Computed values

At the r2SCAN meta-GGA level, Si: silicon with 1 B, 1 P and 1 H added, and 1 Si removed, in charge state +1, structure 575b39 shows an energy from the start of -1.61 eV.
At the PBEsol level, HfO2: polar orthorhombic HfO2 with 1 La and 2 O added, and 1 Hf removed, in charge state −1, structure 27982c shows an energy from the start of -0.23 eV.